First-principles data

- dissociation of adsorbed HCN into adsorbed CH and N on N-precovered Ir(111) (3.9 N atoms per nm²), 1.03 nm² cell: rev-vdW-DF2 (remark: this method missed its lab check on clean surfaces' barriers; the barrier may be too high, as the path starts above the reactants' lowest state; the layer rearranges into a higher form than its reference, and a lower one may exist) forward activation barrier from the adsorbed reactant 1.31 eV, reverse activation barrier from the separately adsorbed products 1.60 eV, transition-state destabilisation relative to the clean surface, both energies referenced to the gas (positive = less stable) 0.81 eV
- rearranged NH$_{2}$/NH-functionalized a-Si$_{3}$N$_{4}$ surface, one impact of a neutral 25 eV Cl atom, incident along the normal, on a line that passes 1.12 Å from N 4.2 Å below the top and 0.41 Å from Si 5.2 Å below the top, slab at 0 K: RPBE on r2SCAN geometries (remark: not checked against measurements; one trajectory, not a mean; a learned potential made the glass) lasting energy change of the relaxed slab holding the Cl and whatever left it, at rest, relative to the untouched slab and the free projectile -0.97 eV
- Ni2Al3 in P-3m1, Br migration by the interstitial mechanism, at rest Br takes a site of Ni and pushes that atom out: RPBE on rescaled r2SCAN geometries (remark: not checked against measurements; the lowest interstitial has a host atom off its site, which may take a high barrier to reach; reaching this path from the most stable site may cost more) diffusion barrier in the (001) plane without zero-point correction 0.87 eV, ZPE-corrected (001) in-plane migration barrier (ZPE from r2SCAN) 0.86 eV
- monoclinic HfO$_{2}$, defect pair of a Ca-for-Hf substitution and a C-for-O substitution, charge 0, spin 1, on the O site with 3 Hf at a mean 2.08 Å, about C1 symmetry, nucleus: Ca with 6 O at 2.16 to 2.36 Å and 1 C at 2.42 Å, part of the defect, 2.42 Å from the atom with the most spin: PBEsol on HSE06 geometries (remark: the isotropic part lacks core polarization) a$_{iso}$ for calcium-43 0.27 MHz, anisotropic ⁴³Ca hyperfine constant b (A∥ = a + 2b) -1.17 MHz
- bare Cu$_{2}$O(111) surface, surface Cu atom (bonded to O, and to N of the adsorbate; 0.4 Å below the adsorbate-free surface's top heavy atom; one of 2 alike) beside intact adsorbed HfCp(NMe2)3, coverage 0.81 per nm²: PBEsol ΔSCF on r2SCAN+rVV10 geometries (remark: its lab check passed, but had no case like this; another termination may be more stable; the surface is metastable, as it has a lower form; partly dissociated, with a bond stretched by over 18%; less sure for a transition metal in a compound) ΔBE(Cu 2p3/2) vs. the substrate peak 0.18 eV
- cubic Y$_{2}$O$_{3}$, defect pair of a native O interstitial and H in an interstitial position, charge -1, C1 symmetry, local vibrational mode: the 2nd highest of 5, a bend or wag of H across its bond to O: HSE06 at r2SCAN's lattice harmonic frequency 1698 cm^-1
- GaP (F-43m) with Ge on 6.25% of the P sites (1.5×10²¹ cm⁻³), periodic array of neutral dopants, at the undoped r2SCAN lattice, no spin-orbit coupling: TASK on r2SCAN geometries (remark: the same calculation in HSE06 missed its lab check) optical hole mass with E$_{F}$ shifted rigidly in the undoped host bands to give the same hole count 0.461 m_0, rigid-band unscreened plasma energy of the pristine host at equal hole density 2.15 eV
- rutile TiO$_{2}$ in No. 136, Os-for-Ti substitution, charge -1, spin 1/2, about C2h symmetry, nucleus: Ti with 6 O at 1.93 to 2.03 Å, 3.58 Å from the atom with the most spin, mean of 4 alike: DFT-HSE06 (remark: hardly checked against measurements for such a metal) ⁴⁷Ti principal hyperfine coupling constant (smallest in magnitude) 0.03 MHz, principal value of A(⁴⁷Ti) with the second-largest magnitude 0.38 MHz, ⁴⁷Ti principal hyperfine coupling constant (largest in magnitude) 0.96 MHz, core correction A$_{1c}$ to the isotropic ⁴⁷Ti HFCC 0.64 MHz
- Al diffusion along the Σ17 (530)[001] symmetric tilt grain boundary in bcc Mo: DFT-r2SCAN (remark: this method missed its lab check) excess energy of Al on a substitutional site over the most favorable Al configuration there 0.00 eV, E(Al_Mo + V_Mo pair) − E(most stable Al state there) 1.23 eV, energy penalty for Al as an interstitial or interstitialcy relative to its most stable state there 1.08 eV
- the aqueous cleavage of the Si-N bond of SiF3-NHSiH3 (a cluster model of silicon nitride) by acid hydrolysis with H3O⁺, 1 further explicit water, etchant at 1 mol/L, associative path: B3LYP-D4/C-PCM (remark: this method missed its lab check; with so few waters the barrier may be far off; ωB97M-V's Si-N barriers are far below those from measured etch rates) Gibbs free energy increase at 25 °C between the two points that define the ωB97M-V barrier 52.8 kJ mol⁻¹
- Si(CH$_{3}$)$_{2}$(CHCH$_{2}$)* dissociating to Si(CH$_{3}$)(CHCH$_{2}$)* + CH$_{3}$* on Al/Cu-terminated θ-CuAl$_{2}$ (101): optB88-vdW//rev-vdW-DF2 (remark: not checked against measurements; the surface itself rearranges) ΔE of reaction with adsorbates at infinite separation 0.43 eV
- bare In$_{0.5}$Ga$_{0.5}$As(110) surface, etch step *GaBr2 + Br2(g) → *GaBr2-Br + Br (on 1 As), where Br is shared with In (Br2 splitting its Br-Br bond; once the site has reacted with 2 Br2), 1.46 nm² cell: RPBE//r2SCAN+rVV10 (remark: not checked against measurements; a barrierless path may exist; a higher saddle may lie on the way; a lower path may exist; the alloy is an ordered stand-in; the reference surface relaxed to a lower form; the saddle covers only a later part of the step; the saddle covers only part of the step) reverse barrier 0.22 eV
- diamond cubic Si, defect pair of a substitutional S impurity and a substitutional Au impurity, in its lowest form at each charge: DD-r2SCAN P$_{min}$ (q = -1, E$_{F}$ at VBM), lowest principal value of the elastic dipole tensor P$_{ij}$ (P > 0 for expansion) 0.6 eV, intermediate principal value of the elastic dipole tensor (positive = expansive) for charge state -1, Fermi level at the VBM 1.5 eV, maximum principal elastic dipole, charge -1, E$_{F}$ − E$_{VBM}$ = 0 (positive for expansion) 1.5 eV
- beta-Ga$_{2}$O$_{3}$ in No. 12, defect pair of a Li-for-Ga substitution and a Fe-for-Ga substitution, charge +1, spin 3, on the Ga site with 4 O at a mean 1.84 Å and the Ga site with 6 O at a mean 2.00 Å, about C1 symmetry, nucleus: O with 2 Ga at 1.82 to 1.96 Å and 1 Fe at 1.97 Å, 1.97 Å from the atom with the most spin: r2SCAN on HSE06 geometries ¹⁷O C$_{Q}$ 4.55 MHz, integrated spin magnetization in the atom's Voronoi volume 0.164 electrons
- interstitial H in amorphous SnO2, 156-atom sample no. 2: HISS (remark: a learned potential made the glass; not checked against measurements) energy below the CB edge at which the formation energies of the most stable +1 site and the most stable -1 site cross (hydride only for charge -1) -0.97 eV, depth of the thermodynamic transition level ε(+1/-1) below the CBM, using the most stable site for each charge -0.37 eV
- monoclinic ZrO$_{2}$ in No. 14, defect pair of an O vacancy defect and an Al-for-Zr substitution, charge 0, spin 1/2, on the O site with 3 Zr at a mean 2.09 Å, about C1 symmetry, nucleus: Zr with 7 O at 2.07 to 2.29 Å, 3.4 Å from the atom with the most spin: DD-PBE0 on HSE06 geometries (remark: hardly checked against measurements for such a metal; much of the isotropic part may be the PAW potential's error; the isotropic part is numerically unsure by about 3 MHz; the orbital term is left out, and may be large; the isotropic part lacks core polarization) a$_{iso}$(⁹¹Zr) -10.2 MHz
- zinc-blende InP, defect pair of a Se-for-P substitution and a P antisite on the In site, charge +1, C3v symmetry, local vibrational mode: the 3rd highest of 5, mostly of atoms other than the defect's P, 2-fold degenerate, in a phonon gap: HSE06 at r2SCAN's lattice (remark: its lab check passed, but had no case like this) ω$_{harm}$ (64-site cell, 1 k-point) 285 cm^-1
- a-Ga-Zn-O (cation ratio Ga:Zn = 1:5), O atom (neighbours Zn at 1.93 Å (which has 4 O), Zn at 1.96 Å (3 O), Zn at 2.03 Å (4 O), Zn at 2.05 Å (4 O); 3.23 Å from the defect) at an O vacancy holding one H (charge 0; as H on metal; the missing O was bonded to 4 Zn; nearest metals Zn at 1.9 Å, Zn at 1.9 Å, Zn at 2.2 Å, Zn at 2.7 Å and Zn at 2.9 Å): LAK on r2SCAN geometries (remark: not checked against measurements; a learned potential made the glass; it may ionize in a larger cell; this form is never the stable one in HSE06) ¹⁷O Fermi contact term -48.6 MHz, ¹⁷O HFC tensor principal value of least magnitude -40.7 MHz, oxygen-17 principal hyperfine parameter A of intermediate magnitude -41.0 MHz, principal ¹⁷O HFCC (largest in magnitude) -64.2 MHz
- TiSi$_{2}$ in No. 63, W-for-Ti substitution, rich limits set by the pure elements or spontaneous vacancies, ignoring other compounds: DFT-r2SCAN (remark: not checked against measurements) heat of solution of bulk tungsten at the Ti-rich limit 1.66 eV, heat of solution of bulk tungsten at the Si-rich limit 0.25 eV
- InGaZnO$_{4}$ in No. 10, F in an interstitial position, Ga and Zn ordered in rows, charge +2, spin 3/2, about Cs symmetry, nucleus: In with 6 O at 2.14 to 2.25 Å, 7.38 Å from the atom with the most spin, mean of 2 alike: DD-PBE0 on HSE06 geometries integrated spin magnetization in the atom's Voronoi volume -0.001 electrons
- first intermediate in the aqueous cleavage of the Si-C bond of SiF3-CF3 (a cluster model of a low-k film, as made or after a plasma) by HF2⁻, 3 further explicit waters, etchant at 1 mol/L, associative path; at this point: adduct: B3LYP-D4/C-PCM Si–C distance to the leaving group 1.971 Å
- amorphous In-Zn oxide (In:Zn = 2:1), In atom (neighbours O at 2.16, 2.23, 2.24, 2.27 and 2.29 Å; H at 1.86 Å; nearest metal Zn at 3.16 Å; 1.86 Å from the defect) at an O vacancy holding one H (charge +1; as H on metal; the missing O was bonded to 2 In and 2 Zn; nearest metals Zn at 2.2 Å, Zn at 2.3 Å, In at 2.3 Å, In at 2.6 Å and In at 3.0 Å): HSE06 ΔSCF on r2SCAN geometries (remark: not checked against measurements; a learned potential made the glass; without the cell's charged background, about 0.2 eV higher per unit of positive charge) XPS chemical shift ΔE$_{b}$ of the In 3d level relative to its mean in the defect-free film -0.08 eV
- low-cristobalite SiO$_{2}$ (101) facet terminated by single silanols at 4.9/nm², C atom (in C9H21O3Ti; bonded to H, O and 2 C; one of 3 alike) of the adsorbed product of the step O-SiMe3* + Ti(OiPr)4 → O-Ti(OiPr)3* + SiMe3(OiPr) (earlier: SiMe3(NMe2) binds at O-H and loses NMe2 as HNMe2), coverage 0.61 per nm²: HSE06 ΔSCF on r2SCAN+rVV10 geometries (remark: its lab check passed, but had no case like this; the product may have lower forms) binding energy E$_{b}$ of the carbon 1s level with respect to the vacuum level of the surface without adsorbates (calibrated to one measured line) 292.23 eV
- amorphous In-Ga-Zn oxide (In:Ga:Zn = 10:1:1), O atom (neighbours In at 2.06 Å (which has 5 O), In at 2.11 Å (5 O), In at 2.15 Å (5 O)), defect-free, quenched sample 5: r2SCAN ΔSCF (remark: not checked against measurements; a learned potential made the glass) XPS chemical shift ΔE$_{b}$ of the O 1s level relative to its mean in the defect-free film -0.54 eV
- the reaction Ni(iPr-amd)2(g) + 4 SiH3Cl(g) → NiSi2(s) + 2 CH3CH(CH3)NCHCH3(g) + 2 SiCl2(g) + 2 CH3CN(g) + C2H2(g) + 8 H2(g), iPr-amd: N,N'-diisopropylacetamidinate: optB88-vdW//rev-vdW-DF2 (remark: this method missed its lab check, putting depositions too far uphill) electronic energy of reaction 6.83 eV, reaction free energy at 200 °C with each gas at 1 bar -1.08 eV, reaction free energy at 300 °C with each gas at 1 bar -2.49 eV, reaction free energy at 400 °C with each gas at 1 bar -3.90 eV
- the reaction CH3CH(CH3)OH* → CH3C(CH3)OH* + H* on Rh(111) precovered with 1.9 (MeCp) per nm², 1.57 nm² cell: r2SCAN+rVV10//rev-vdW-DF2 (remark: the same calculation in rev-vdW-DF2 missed its lab check on clean surfaces' barriers; the slab's lower magnetic state isn't used) forward activation barrier from the adsorbed reactant 0.79 eV
- an extra N atom in amorphous Ta50Si20N30, mean over cells: DFT-r2SCAN (remark: not checked against measurements; the glass itself settled at a site, which makes this unsure; exchange with the host's own atoms wasn't searched, and may be easier; a learned potential made the glass) ZPE correction to the diffusion activation energy -0.03 eV
- zinc-blende SiGe in F-43m, Hg on Si's site, an ordered alloy, charge 0, spin 1, about C3v symmetry, nucleus: Si with 4 Ge at 2.39 to 2.41 Å, 2.39 Å from the atom with the most spin, mean of 6 alike: DFT-HSE06 (remark: the ground state is unsure; the isotropic part lacks core polarization) weakest principal silicon-29 hyperfine coupling 0.53 MHz, intermediate-magnitude principal value of the ²⁹Si hyperfine tensor 0.99 MHz, ²⁹Si principal hyperfine coupling constant of largest magnitude -5.37 MHz
- C in Fd-3m, Cl on C's site, net spin 2 μB at charge +1 and 3 μB at charge 0: DD-r2SCAN (remark: the spin is unsure; such values missed their lab check) Franck–Condon relaxation energy in charge state +1 after a vertical transition from charge state 0 0.77 eV, Huang–Rhys factor in charge state +1, starting from the geometry of charge state 0 12, effective vibrational quantum ħΩ at charge +1 along the generalized coordinate Q between charge states +1 and 0 64 meV, Franck–Condon relaxation energy in charge state 0 after a vertical transition from charge state +1 0.84 eV, Huang–Rhys factor in charge state 0, starting from the geometry of charge state +1 13, effective vibrational quantum ħΩ at charge 0 along the generalized coordinate Q between charge states +1 and 0 66 meV
- zinc-blende AlAs in F-43m, La migration by the vacancy mechanism, path: the lowest for long-range travel, on Al's site, paired with a vacancy of Al, charge -3: DFT-HSE06 (remark: not checked against measurements) lowest principal value of the elastic dipole difference, saddle point minus orientation-averaged ground state (positive = expansive) -12.4 eV, intermediate principal value of the saddle-point elastic dipole tensor relative to the orientation-averaged ground state (positive = expansive) 1.1 eV, largest eigenvalue of ΔP$_{ij}$ = P$_{ij}$(saddle) − ⟨P$_{ij}$(ground state)⟩ averaged over orientations (positive for lattice expansion) 2.5 eV
- rupture of the Si-N bond of Si(NH$_{2}$)(OH)$_{2}$-NHSiH$_{3}$ (cluster model of silicon nitride) in aqueous solution by the anion HO$_{2}$⁻ with its O-O bond kept, 3 further explicit waters, etchant at 1 mol/L, associative path: ωB97M-V/SMD//B3LYP-D4 (remark: this method missed its lab check) free energy of the pre-reaction complex with respect to the isolated reactants at 25 °C 0.9 kJ mol⁻¹, relative Gibbs energy of TS1 (Si-O formation, 25 °C, separated reactants taken as zero) 28.5 kJ mol⁻¹, G(first intermediate, adduct) − G(separated reactants) at 25 °C 12.5 kJ mol⁻¹, G(TS2) − G(separated reactants) for H transfer at 25 °C 39.1 kJ mol⁻¹, Gibbs energy ΔG of the 2nd intermediate (addition complex) relative to the infinitely separated reactants at 25 °C 27.5 kJ mol⁻¹, TS3 free energy vs. free reactants (Si-N bond rupture, 25 °C) 28.1 kJ mol⁻¹
- clean Ta(110) single-crystal surface, ordered monolayer of the thiol C12H23F3S (R-SH → RS* + ½ H2, R = 12,12,12-trifluorododecyl), 3.72 molecules per nm², 2 per cell: rev-vdW-DF2 (remark: not checked against measurements) reaction energy per molecule relative to the uncoated surface and gas-phase molecules (negative = favorable) -3.82 eV, reaction energy per unit area relative to the uncoated surface and gas-phase molecules (negative = favorable) -14.2 eV/nm², work function of the unfunctionalized surface 5.06 eV